Simulation summary

Formula & System & Theory & Remark & Result \\
\hline
InGaZnO$_{4}$ in a low-density amorphous state at 4.75 g/cm³ & O atom (neighbours Ga at 1.84 Å (which has 4 O), Ga at 1.90 Å (4 O), In at 2.11 Å (4 O); 2.3 Å from the defect) at an O vacancy (charge +2; the missing O was bonded to 1 In and 2 Ga; nearest metals In at 2.5 Å, Ga at 2.6 Å, Ga at 2.8 Å, Zn at 3.3 Å and Zn at 3.3 Å) & LAK with a full core hole on r2SCAN geometries & such values missed their lab check; a learned potential made the glass & O K-edge onset energy relative to that of the same atom in the defect-free cell -0.29 eV; O K-edge XAS spectral centroid relative to that of the same atom in the absence of the defect -0.18 eV \\
SiH$_{4}$ adsorbate on F-modified α-cristobalite SiO$_{2}$(101) (F: 4.9 nm⁻²) & intact molecule, surface coverage 0.61 nm^-2 & RPA+rSE@PBEsol//r2SCAN+rVV10 & not checked against measurements & ΔE$_{ads}$ (negative means binding) -0.18 eV \\